Simulation summary

According to DFT (r2SCAN), a neutral nitrogen vacancy (V(N)) in BaC2N2S2 (C2/c) (28-atom cell) has an average outward displacement of the defect's nearest neighbors of -0.733 Å and a maximum host-atom displacement Δr_max of 0.756 Å. According to optB86b-vdW, the (0001) surface of alpha-Fe2O3 (R-3c) (8.8 Å film) (remark: doubtful: the cells may be in different spin or electronic states, so their differences needn't come from the stated change) has a net magnetic moment μ of 1.08 μB per atom. Experimentally, CoAl (Pm-3m) has a band gap of 0 eV (metallic, no gap). According to revPBE, beta-cobalt aluminide has a calculated energy band gap of 0.00 eV. At the DFT (r2SCAN) level, a (0001) slab of SnO2 (stannic oxide) (P3_221) (10.4 Å film) shows a mean nearest-neighbor separation of 1.941 Å, a distance between the top and bottom atomic planes of the slab of 8.175 Å and a minimum distance between any two atoms of 1.919 Å. At the DFT (PBEsol) level, the (11-20) surface of InGaSb2 (P3m1) (8.9 Å film) shows an electron affinity (EA) of 3.88 eV. At the DFT (PBE) level, the (010) surface of NbWSi4 (P21/m) (9.1 Å film) shows a calculated energy band gap of 0.00 eV. At the DFT (PBE) level, the (010) surface of HfTiO4 (Pc) (10.0 Å film) shows a surface energy per unit area of 1.29 J/m2. According to hybrid DFT (HSE06), a sheet of WSSe (P-3m1) (2 layers) has an electron affinity (EA) of 3.25 eV. According to PET-OMat-S (machine-learned potential), Ni2InSb (Pmn21) (remark: doubtful: it relaxed to a cell whose proportions differ from the given one's by over 8%) has a V/N of 16.9 Å³/atom. According to DFT (LDA), β-titanium(III) chloride (remark: doubtful) has a density of states N(E) averaged over approximately EF ± 0.4 eV of 0.506 states/eV per atom. According to rev-vdW-DF2, ZrPtS2Se2 (Pm) has a harmonic average of the effective mass of holes over crystal directions of 0.714 m_0, a G_Hill of 21.69 GPa, a Young's modulus (Voigt–Reuss–Hill average) of 54.49 GPa and a Voigt-Reuss-Hill Poisson ratio ν_VRH of 0.256. At the LDA (VWN) level, Zr2TiNb3 (P-6m2) (remark: doubtful: it includes the strain energy of another functional's geometry) shows an excess enthalpy over a mechanical mixture of P-6m2 ZrTi2 and P-6m2 ZrNb2 of 15.63 meV atom⁻¹.